Simulation summary

Calculations on NiRuGe2 (space group No. 11) ((001) biaxial strain, ε = -2.4%) with DFT (PBEsol) yield a density of electronic states g(E) within roughly 0.2 eV on either side of the Fermi level of 0.383 states/eV per atom, a strain energy of 13.61 meV per atom and a ⟨σ_∥⟩ (tension positive) of -6.452 GPa. Calculations on Ga2Li2SSe3 (space group No. 156) with optB88-vdW (remark: doubtful) yield a density of electronic states g(E) within roughly 0.2 eV on either side of the Fermi level of 0.151 states/eV per atom. Calculations on ZnAg2Li4Ge (space group No. 160) (uniaxially strained by +1.5% along [0001], zero transverse strain) with DFT (PBE) yield a density of electronic states g(E) within roughly 0.2 eV on either side of the Fermi level of 0.264 states/eV per atom. With DFT-LDA, we obtain for SnCu2Ag (space group No. 25) a density of electronic states g(E) within roughly 0.2 eV on either side of the Fermi level of 0.275 states/eV per atom. With DFT (PBEsol), we obtain for Ba2Mn3As2O2 (space group I-4m2) a density of electronic states g(E) within roughly 0.2 eV on either side of the Fermi level of 0.385 states/eV per atom and a maximum site-projected spin moment of 3.458 Bohr magnetons. With WC, we obtain for Pd4BC (space group I422) a density of electronic states g(E) within roughly 0.2 eV on either side of the Fermi level of 0.413 states/eV per atom. Calculations on Co8CN (space group No. 225) with DFT (PBE) yield a density of electronic states g(E) within roughly 0.2 eV on either side of the Fermi level of 1.366 states/eV per atom, a spin polarization near the Fermi level of -76.65 % and a maximum site-projected spin moment of 2.008 Bohr magnetons. Calculations on BiCuS2 (space group No. 38) with vdW-DF-C09 yield a density of electronic states g(E) within roughly 0.2 eV on either side of the Fermi level of 0.248 states/eV per atom and an average Fermi velocity of 4.235 10⁵ m/s. With DFT-LDA, we obtain for PdNi (space group No. 166) (in the NiFe lattice) a density of electronic states g(E) within roughly 0.2 eV on either side of the Fermi level of 1.542 states/eV per atom, an average Fermi velocity of 2.978 10⁵ m/s, a spin polarization near the Fermi level of -52.10 % and a maximum site-projected spin moment of 0.670 Bohr magnetons. Calculations on LiNi3Cu3Sn (space group Amm2) with AM05 yield a density of electronic states g(E) within roughly 0.2 eV on either side of the Fermi level of 0.488 states/eV per atom. With r2SCAN meta-GGA, we obtain for CaBa3 (space group No. 194) a density of electronic states g(E) within roughly 0.2 eV on either side of the Fermi level of 1.667 states/eV per atom. With SCAN, we obtain for TaW2NbSi5 (space group No. 8) a density of electronic states g(E) within roughly 0.2 eV on either side of the Fermi level of 0.343 states/eV per atom.